Simulation summary

| Crystal | Space group | Case | Method | Net magnetic moment [μB per atom] |
|---|---|---|---|---|
| CrSn2O6 | P42/mnm | -2.4% uniaxial strain along [110], other dimensions held | v2-sregTM | 0.22 |
| FeGePb | Pbcm, orthorhombic | - | MS-PBEl | 0.75 |